Compound; Symmetry; Theory; Result
TiRuZnSn; I-4m2; LDA; calculated Eg 0.00 eV
InGa2AlSb4; P-42m; r2SCAN; "theoretical density 5.227 g cm⁻³; mean nearest-neighbour (NN) spacing 2.691 angstrom; unit cell dimension a 6.244 angstrom; c lattice constant 6.259 angstrom; average Sb-site bond length (4 nearest neighbors) 2.707 angstrom"